With r²SCAN, we obtain for a neutral vacant Sn site in La1 Se1 Sn1 in I4/mmm (30-atom cell) a mean radial displacement of the defect's first coordination shell (positive outward) of -0.006 Å and a maximum host-atom displacement of 0.084 Å.
With r²SCAN, we obtain for a neutral Cu antisite on the Rh site in Al4 Cu2 Rh1 in Cmmm (42-atom cell) a mean radial displacement of the defect's first coordination shell (positive outward) of 0.004 Å and a maximum host-atom displacement of 0.042 Å.
Calculations on a neutral Al antisite on the Ga site (site 2 of 3) in Al1 Ga6 N8 Y1 in P-42m (32-atom cell) with HSE06 yield a mean radial displacement of the defect's first coordination shell (positive outward) of -0.049 Å and a maximum host-atom displacement of 0.050 Å.
Calculations on a neutral Sb-on-In antisite (next to 2 P and 2 Sb) in In5AlP4Sb2 in Pmm2 (24-atom cell) with r²SCAN yield a mean radial displacement of the defect's first coordination shell (positive outward) of 0.140 Å and a maximum host-atom displacement of 0.278 Å.
Calculations on a neutral Nb vacancy (next to 12 Nb and 2 V) in Nb7V in I4/mmm (32-atom cell) with r²SCAN (remark: doubtful: the result may have an error that comes from the set-up or the analysis) yield a mean radial displacement of the defect's first coordination shell (positive outward) of -0.013 Å.
With r²SCAN, we obtain for a neutral vacant Rb site in Cr1 Li1 O4 Rb1 in P31c (42-atom cell) a mean radial displacement of the defect's first coordination shell (positive outward) of 0.080 Å and a maximum host-atom displacement of 0.116 Å.
Calculations on a neutral Cr antisite on the Pt site in Cr1 Pt1 in P4/mmm (32-atom cell) with PBEsol (remark: not the ground state) yield a mean radial displacement of the defect's first coordination shell (positive outward) of -0.089 Å and a maximum host-atom displacement of 0.136 Å.
Calculations on a neutral vacant Cd site (site 2 of 3) in Cd3 Hg1 Te4 in P3m1 (32-atom cell) with r²SCAN yield a mean radial displacement of the defect's first coordination shell (positive outward) of -0.200 Å and a maximum host-atom displacement of 0.275 Å.
Calculations on a neutral Al antisite on the Sr site (16-fold site) in Al2 Pd7 Sr3 in C2/m (36-atom cell) with r²SCAN yield a mean radial displacement of the defect's first coordination shell (positive outward) of -0.050 Å and a maximum host-atom displacement of 0.535 Å.
Calculations on a neutral vacant Si site (next to 8 Mo and 2 Si) in Mo8 Nb1 Si6 V1 in C2 (32-atom cell) with r²SCAN yield a mean radial displacement of the defect's first coordination shell (positive outward) of -0.027 Å and a maximum host-atom displacement of 0.105 Å.
With r²SCAN, we obtain for a neutral Ga vacancy in HfGaS in P4/nmm (24-atom cell) a mean radial displacement of the defect's first coordination shell (positive outward) of -0.143 Å and a maximum host-atom displacement of 0.143 Å.
Calculations on a neutral Te vacancy in trigonal Te in P3121 (27-atom cell) with PBEsol yield a mean radial displacement of the defect's first coordination shell (positive outward) of -0.143 Å and a maximum host-atom displacement of 0.190 Å.